{"compound": "orthorhombic GeTeO4", "space_group": "Cmmm, orthorhombic", "system": "at the lattice parameters of ZrTeO4", "method": "r²SCAN", "theoretical VBM–CBM gap [eV]": 0.33}
{"compound": "anatase TiO2", "system": "(001) biaxial strain, ε = +2%", "method": "Buckingham (force field)", "E(ε) − E(0) [meV per atom]": 11.63, "avg. in-plane stress (+ = tension) [GPa]": 7.950}
{"compound": "NiAs-type MoN", "space_group": "P63/mmc", "system": "at 10 GPa", "method": "PBE", "wavenumber of the lowest-lying optical phonon at the Brillouin zone centre (negative if imaginary) [cm-1]": 158.9}
{"compound": "monoclinic Li5AgCl6", "space_group": "C2/m, monoclinic", "method": "LDA", "d_min(Cl–first shell) [Å]": 2.467, "longest Cl–X distance (X = first-shell neighbor) [Å]": 2.652}
{"compound": "SnGe2SiO8", "space_group": "C2", "method": "GW (G₀W₀@PBE)", "theoretical direct gap E_g,dir [eV]": 5.463}
{"compound": "tetragonal Mg2SnZnO4", "space_group": "I4mm, tetragonal", "method": "PBEsol", "electron band mass [m_0]": 0.31}
{"compound": "cubic BaTiO3", "system": "+1.8% [001]/[110] shear strain", "method": "PBE", "theoretical VBM–CBM gap [eV]": 1.72, "experiment": "unstrained BaTiO3 (Pm-3m): band gap 3.41 eV (thermal gap from high-temperature equilibrium conductivity (above 600 C), conductivity minimum vs PO2)"}
{"compound": "rhombohedral ScIn2AlO6", "space_group": "R3, rhombohedral", "system": "15 GPa", "method": "HSE06", "theoretical VBM–CBM gap [eV]": 5.03}
{"compound": "rhombohedral FeNiSi4", "space_group": "R-3m, rhombohedral", "method": "optB86b-vdW", "density of electronic states g(E) within roughly 0.2 eV on either side of the Fermi level [states/eV per atom]": 0.406}
{"compound": "cubic RuAg2", "space_group": "Fm-3m, cubic", "method": "PET-OMat-S (machine-learned potential)", "remark": "without LO-TO splitting", "ω_max(Γ) [cm-1]": 175}
{"compound": "tetragonal LaSi2NbO8", "space_group": "I-4m2, tetragonal", "method": "PBEsol", "remark": "doubtful: the k-points may have missed a band edge, or a crossing of bands", "electron band mass [m_0]": 3.66}
{"compound": "cubic In3GaP4", "space_group": "P-43m, cubic", "system": "under uniaxial strain of -3% in the [111] direction", "method": "PBEsol", "atomic volume [Å3/atom]": 23.6}